Simulation summary

## In-Ga-Zn oxide (amorphous, 1:3:2 metal atomic ratio), Ga atom (neighbours O at 1.83, 1.83, 1.85 and 1.95 Å; nearest metal Ga at 2.95 Å; 2.27 Å from the defect) at interstitial H (charge +1; as a hydroxyl; nearest metals Ga at 2.3 Å, Zn at 2.4 Å, Zn at 2.5 Å, Zn at 2.7 Å and Ga at 2.9 Å)
HSE06 on r2SCAN geometries results
remark: such values missed their lab check; a learned potential made the glass; includes a lasting rearrangement of the glass
⁷¹Ga quadrupolar coupling constant C_Q: 27.0 MHz
quadrupolar asymmetry: 0.48